Computed values

W (110), bare, tetrakis(dimethylamido)hafnium adsorbed on a full inhibitor layer of butyltrihydroxysilane (bound by Si(nBu)(OH)3 → SiC4H11O3* + ½ H2; 5.4 per nm²), in-plane cell area 1.48 nm²; optB88-vdW//r2SCAN+rVV10 (remark: not checked against measurements); adsorption energy for molecular (undissociated) adsorption, negative if favorable -0.77 eV
OH-terminated amorphous HfO₂ (6.7 OH nm⁻²), tetrakis(dimethylamido)hafnium adsorbed on a full inhibitor layer of isopropanol (bound by iPrOH + OH* → C3H7O* + H2O; 5.0 per nm²), less one molecule per cell,, in-plane cell area 1.19 nm²; r2SCAN+rVV10 (remark: not checked against measurements; one patch of a glass that a learned potential made); adsorption energy for molecular (undissociated) adsorption, negative if favorable -0.73 eV
TiN(111), with a full layer of O in the places of the next N, and H on one O in three, carrying the product of O-H* + CoCp2 → O-Co(C5H5)* + CpH, H2 adsorbed, in-plane cell area 0.93 nm²; rev-vdW-DF2//r2SCAN+rVV10 (remark: not checked against measurements; the precursor's own reaction is doubtful); adsorption energy for molecular (undissociated) adsorption, negative if favorable -0.12 eV
Ru (0001), bare, H2O adsorbed on a full inhibitor layer of chlorotrimethylsilane (bound by SiMe3Cl → SiC3H8Cl* + ½ H2; 2.5 per nm²), in-plane cell area 1.57 nm²; optB88-vdW//r2SCAN+rVV10 (remark: r2SCAN+rVV10 missed its lab check on layers' densities and losses; includes a rearrangement of the surface; some of the layer's molecules broke further as it was packed); adsorption energy for molecular (undissociated) adsorption, negative if favorable -0.50 eV